First-principles data

When a zinc antisite on the silicon site in Zn2SiO4 phase III is calculated with r²SCAN with HSE06 band edges (remark: further charges may be stable), the luminescence band width at room temperature for capture of an electron by the defect with charge -1 is 0.58 eV. When a neutral P vacancy in Mg2SnSiP4 [I-4] (P-rich) is calculated with r2SCAN, the ΔEf is 2.58 eV. We ran HSE06 on F on O's site in MgPdPt2O6 [Cmmm] (site 4j at 0 0.15 0.5) and found that its (+1/0) donor level above the valence band is 1.21 eV, its (+1/0) donor level below the conduction band is 0.95 eV, its (0/−1) acceptor level above the valence band is 1.51 eV and its (0/−1) acceptor level below the conduction band is 0.65 eV. When the Y6Zn23(100) surface [#225] (4 Zn termination above Y) is calculated with r2SCAN, the electron work function is 4.01 eV. We ran HSE06 on the C12H8Cl2CoN4S2(100) surface [#2] (H termination above Cl, a half-occupied layer of C, H, C, CS (out of C2HS), 2 C, N, a half-occupied layer of H and CHN, from the bulk band edges) and found that its E_vac − E_CBM is 2.82 eV. When a lithium atom occupying a strontium lattice site in Sr2GaNbO6 [#87] is calculated with r²SCAN with HSE06 band edges (remark: further charges may be stable), the unpaired-electron count n_unp at a net charge of +1 is 0.00, the unpaired-electron count n_unp at a net charge of 0 is 1 and the unpaired-electron count n_unp at a net charge of -1 is 0.00. When the oxygen self-interstitial in Cd2BeO3 [#36] is calculated with r²SCAN with HSE06 band edges, the unpaired-electron count n_unp at a net charge of +1 is 1 and the unpaired-electron count n_unp at a net charge of 0 is 0.00. When MgNiI4 [#10] is calculated with r²SCAN+U+rVV10, the exfoliation energy per unit area is 13.1 meV/Å^2, the E_exf is 62 meV atom⁻¹ and the monolayer ionization potential is 6.36 eV. When an iridium monovacancy in Ir3Si5 [#14] (crystallographic site 4e, x/a = 0.05, y/b = 0.25, z/c = 0.26) is calculated with r²SCAN with HSE06 band edges (remark: further charges may be stable), the zero-phonon line energy E_ZPL for capture of a hole by the defect with charge -3 is 1.00 eV, the dFC (hole capture, initial charge state -3) is 0.14 eV, the mean phonon energy ħω for hole capture at q = -3 is 31 meV, the lower bound to the Huang-Rhys S factor for hole capture at a centre in charge state -3 is 4.6, the classical nonradiative hole-trapping barrier (defect charge -3 before capture) is 1.29 eV and the peak emission energy Eem for hole capture at charge -3 (if radiative) is 0.86 eV. When Sb on Te's site in rock-salt SrTe [Fm-3m] (in the growth that favours it most) is calculated with r²SCAN+rVV10 with HSE06 band edges, the defect formation energy at the valence band maximum (q = +3) is 1.35 eV, the defect formation energy at the valence band maximum (q = +2) is 1.09 eV, the defect formation energy at the valence band maximum (q = +1) is 0.65 eV, the defect formation energy at the valence band maximum (q = 0) is 0.93 eV and the defect formation energy at the valence band maximum (q = -1) is 1.84 eV. When a beryllium atom occupying a boron lattice site in LaGeBO5 stillwellite [#144] is calculated with HSE06 (remark: further charges may be stable), the (+1/−1) transition level above the valence band is 1.06 eV and the (+1/−1) transition level below the conduction band is 5.03 eV. We ran r²SCAN+rVV10 with HSE06 band edges on an oxygen atom occupying a nitrogen lattice site in C9H7AgN2 [#4] (position 2a, x/a = 0.02, y/b = 0.51, z/c = 0.29) and found that its unpaired-electron count n_unp at a net charge of +1 is 0.00, its unpaired-electron count n_unp at a net charge of 0 is 1 and its unpaired-electron count n_unp at a net charge of -1 is 0.00. We ran r2SCAN on a neutral barium monovacancy in layered perovskite BaLa2In2O7 (Ba-rich limit) and found that its defect formation energy (no ionic relaxation) is 10.09 eV and its change in total magnetic moment is 0.0 μB. We ran r2SCAN on the Sc3Co2Ge3(010) surface [#63] (2 Sc termination above 2 Ge) and found that its direction-averaged surface stress (tensile positive) is 1.0 N/m. We ran r²SCAN+rVV10 on a neutral Pd vacancy in CsPd2Bi2 [C2/m] (Pd-rich) and found that its ΔEf is 0.70 eV. We ran r2SCAN on the (11-20) surface of delafossite LaCuO2 [R-3m] (ending in LaCuO2 over LaCuO2, from the bulk band edges) and found that its ionization potential is 3.93 eV.